With rev-vdW-DF2//r2SCAN+rVV10, we obtain for the reaction C2F3O* + H2 → C2HF3O + H* at a full inhibitor layer of CF3COOH (bound by CF3COOH → C2OF3* + O* + ½ H2; 3.4 per nm²) on clean (110) surface of tungsten (1.48 nm² surface unit cell) (remark: r2SCAN+rVV10 missed its lab check on layers' densities and losses) an activation barrier (from the adsorbed state) of 0.06 eV, a transition-state energy (relative to the separated reactants) of 0.04 eV, a largest barrier from a minimum on the path itself of 1.05 eV, a reaction energy (from the separated reactants to the adsorbed products) of -0.38 eV, a reaction energy (from the separated reactants to the separated products) of 1.59 eV and a desorption energy of the gaseous product of 1.97 eV.
Calculations on the reaction O-H* + Ru(EtCp)2 → O-Ru(EtCp)* + EtCpH (Ru(EtCp)2 = bis(ethylcyclopentadienyl)ruthenium) at a full inhibitor layer of (dimethylamino)trimethylsilane (bound by SiMe3(NMe2) + H* → SiC3H9* + C2H7N; 3.1 per nm²) on hydroxylated monoclinic HfO2(-111), with 2.3 terminal OH and 2.3 bridging OH per nm² (1.31 nm² cell) with optB88-vdW//r2SCAN+rVV10 (remark: not checked against measurements; crowded by its periodic images; from a constrained structure, not a true saddle) yield an activation barrier (from the adsorbed state) of 6.26 eV.
Calculations on the reaction Mo(CO)6 → Mo(CO)5* + CO on (101) surface of α-cristobalite SiO2 at a coverage of 4.9 OCH3 nm⁻² (1.63 nm² surface unit cell) with HSE06-D3(BJ)//r2SCAN+rVV10 (remark: r2SCAN+rVV10 missed its lab check on barriers; a lower, reacted state exists) yield an activation barrier (from the adsorbed state) of 1.43 eV.
With RPBE//r2SCAN+rVV10, we obtain for the reaction C2H5S* → C2H4 + SH* at a full inhibitor layer of diethyl disulfide (bound by Et2S2 → 2 C2H5S*; 2.8 per nm²) on bare (100) face of TiN (1.78 nm² surface unit cell) (remark: r2SCAN+rVV10 missed its lab check on layers' densities and losses; a lower path may exist) an activation barrier of 1.83 eV.
Calculations on the reaction Ru(CO)3(C4H5)* + H2 → Ru(CO)2(C4H5)(H2)* + CO on wurtzite CoO(0001) with 5.7 bridging OH per nm² (a model of cobalt's native oxide), carrying the product of Ru(tmm)(CO)3 → C7H5O3Ru* + H* (by C-H scission, and then H2O leaves to the gas, taking the surface's OH with it) (1.40 nm² cell) with HSE06-D3(BJ)//r2SCAN+rVV10 (remark: not checked against measurements; a lower path may exist; the precursor's own reaction is doubtful) yield an activation barrier (from the adsorbed state) of 2.64 eV and a transition-state energy (relative to the separated reactants) of 2.48 eV.
With r2SCAN+rVV10, we obtain for the reaction Ru(dmbd)(CO)3 → Ru(dmbd)(CO)2* + CO (Ru(dmbd)(CO)3 = tricarbonyl(2,3-dimethylbutadiene)ruthenium) on NH2/H-terminated Si(100)-(2×1) (one of each per dimer, all NH2 on the same side of the dimer row) (1.18 nm² surface unit cell) (remark: this method missed its lab check on barriers) an activation barrier (from the adsorbed state) of 1.64 eV and a transition-state energy (relative to the separated reactants) of 1.02 eV.
With optB88-vdW//r2SCAN+rVV10, we obtain for the reaction HfCp(NMe2)3 → C11H22HfN3* + H* (by C-H scission; HfCp(NMe2)3 = (cyclopentadienyl)tris(dimethylamido)hafnium) on bare Pt(111) (1.07 nm² cell) (remark: r2SCAN+rVV10 missed its lab check on barriers; its electronic state is in doubt) an activation barrier (from the adsorbed state) of 0.98 eV and a transition-state energy (relative to the separated reactants) of -1.72 eV.
Calculations on the reaction N-H* + RuCp2 → N-Ru(C5H5)* + CpH (RuCp2 = bis(cyclopentadienyl)ruthenium) on non-crystalline Si3N4 with areal densities of 4.3 F and 4.3 NH per square nanometre (1.16 nm² surface unit cell) with optB88-vdW//r2SCAN+rVV10 (remark: r2SCAN+rVV10 missed its lab check on barriers; a higher saddle may lie on the way; its edge-sharing tetrahedra may be unusually reactive; one patch of a glass that a learned potential made; the slab has a lower form) yield an activation barrier (from the adsorbed state) of 2.37 eV and a transition-state energy (relative to the separated reactants) of 1.59 eV.
With rev-vdW-DF2//r2SCAN+rVV10, we obtain for the reaction C8H17S* + H2O → OctSH + OH* at a full inhibitor layer of 1-octanethiol (bound by OctSH → C8H17S* + ½ H2; 5.7 per nm²) on bare Ru(0001) (1.57 nm² cell) (remark: r2SCAN+rVV10 missed its lab check on layers' densities and losses) an activation barrier (from the adsorbed state) of 1.84 eV, a transition-state energy (relative to the separated reactants) of 1.65 eV, a reaction energy (from the separated reactants to the adsorbed products) of 1.64 eV, a reaction energy (from the separated reactants to the separated products) of 2.59 eV, a reaction energy (from the separated reactants to the separated products, with the surface annealed) of 2.25 eV and a desorption energy of the gaseous product of 0.96 eV.
With r2SCAN+rVV10, we obtain for the reaction Si-H* + Ru(EtCp)2 → Si-Ru(EtCp)* + EtCpH (Ru(EtCp)2 = bis(ethylcyclopentadienyl)ruthenium) on Si0.5Ge0.5(100)-(2×1), with one H on each dimer atom (1.22 nm² cell) (remark: this method missed its lab check on barriers; a lower path may exist; one random arrangement of the alloy) an activation barrier (from the adsorbed state) of 1.63 eV and a transition-state energy (relative to the separated reactants) of 0.97 eV.
Calculations on the reaction MoOCl4 → MoCl4* + O* on clean (111) surface of rhodium (0.99 nm² surface unit cell) with RPBE//r2SCAN+rVV10 (remark: r2SCAN+rVV10 missed its lab check on barriers; a lower path may exist; a lower, reacted state exists; its electronic state is in doubt; r2SCAN+rVV10's magnetism here may be an artefact) yield an activation barrier (from the adsorbed state) of 0.78 eV.
With optB88-vdW//r2SCAN+rVV10, we obtain for the reaction C4H9S* + H2O → BuSH + OH* at a full inhibitor layer of butanethiol (bound by BuSH + OH* → C4H9S* + H2O; 3.8 per nm²) on disordered RuO2 layer on Ru(0001), with 3.8 OH per nm² (a model of ruthenium's native oxide) (1.57 nm² cell) (remark: r2SCAN+rVV10 missed its lab check on layers' densities and losses; a higher saddle may lie on the way; a structure isn't fully relaxed; its electronic state is in doubt; one patch of a glass that a learned potential made) an activation barrier (from the adsorbed state) of 1.85 eV and a transition-state energy (relative to the separated reactants) of 1.08 eV.
With r2SCAN+rVV10, we obtain for the reaction Ge-H* + Ru(tmm)(CO)3 → Ge-Ru(CO)3(tmm·H)* (Ru(tmm)(CO)3 = tricarbonyl(trimethylenemethane)ruthenium) on dimerized Ge(100)-(2×1) surface saturated with one H atom per dimer atom (1.28 nm² surface unit cell) (remark: this method missed its lab check on barriers) an activation barrier (from the adsorbed state) of 1.50 eV and a transition-state energy (relative to the separated reactants) of 1.06 eV.
Calculations on the reaction Ru(dmpd)2 → Ru(dmpd)* + dmpd* (Ru(dmpd)2 = bis(2,4-dimethylpentadienyl)ruthenium) on amorphous Al2O3 with 7.2 OH per nm² (2.22 nm² cell) with r2SCAN+rVV10 (remark: this method missed its lab check on barriers; a higher saddle may lie on the way; an approximate top, which may be no true saddle; one patch of a glass that a learned potential made; other bonds change too; the slab has a lower form) yield an activation barrier (from the adsorbed state) of 2.83 eV and a transition-state energy (relative to the separated reactants) of 1.66 eV.
With optB88-vdW//r2SCAN+rVV10, we obtain for the reaction [C5H4N]* + HfCl4 → Cl* + [C5H4N]HfCl3* at a full inhibitor layer of pyridine (bound by pyridine → C5H4N* + ½ H2; 5.2 per nm²) on bare TaN(100) (cubic, distorted) (1.54 nm² surface unit cell) (remark: not checked against measurements; from a constrained structure, not a true saddle; its electronic state is in doubt; the ideal slab's distortion is peculiar to this cell; the reference layer relaxed to a lower form) an activation barrier (from the adsorbed state) of 4.16 eV.
Calculations on the reaction Mo(MeCp)(CO)2(NO) → Mo(MeCp)(CO)(NO)* + CO (Mo(MeCp)(CO)2(NO) = dicarbonyl(methylcyclopentadienyl)(nitrosyl)molybdenum) on amorphous Ta2O5 with 4.7 OH/nm² (1.27 nm² surface unit cell) with r2SCAN+rVV10 (remark: this method missed its lab check on barriers; one patch of a glass that a learned potential made; other bonds change too; the slab has a lower form) yield an activation barrier (from the adsorbed state) of 1.38 eV and a transition-state energy (relative to the separated reactants) of 0.08 eV.
With optB88-vdW//r2SCAN+rVV10, we obtain for the reaction MoO2Cl2 → MoO2Cl2 (which only trades Cl with the surface, and is left with no bond to it) on c(2×2)-Cl phase on Cu(100), half a monolayer in the fourfold hollow sites (1.01 nm² surface unit cell) (remark: r2SCAN+rVV10 missed its lab check on barriers; a higher saddle may lie on the way; the saddle may be that of another motion) an activation barrier (from the adsorbed state) of 0.65 eV and a transition-state energy (relative to the separated reactants) of 0.17 eV.
Calculations on the reaction MoF6 → MoF5* + F* at a full inhibitor layer of butylphosphonic acid (bound by BuPO3H2 → PC4H10O3* + ½ H2; 5.9 per nm²) on bare Mo(110) (1.54 nm² cell) with r2SCAN+rVV10 (remark: not checked against measurements; a structure isn't fully relaxed; from a constrained structure, not a true saddle; its electronic state is in doubt; the adsorbed precursor is ionized, so this holds only at about one per cell; the inhibitors move aside, over an unknown barrier) yield an activation barrier (from the adsorbed state) of 5.49 eV.
With rev-vdW-DF2//r2SCAN+rVV10, we obtain for the reaction O-H* + MoO2(acac)2 → O-MoO(OH)(acac)2* (MoO2(acac)2 = bis(acetylacetonato)dioxomolybdenum) on hydroxylated monoclinic ZrO2(-111), with 4.5 bridging OH per nm² (1.33 nm² cell) (remark: r2SCAN+rVV10 missed its lab check on barriers; crowded by its periodic images; includes a rearrangement of the surface) an activation barrier (from the adsorbed state) of 1.30 eV.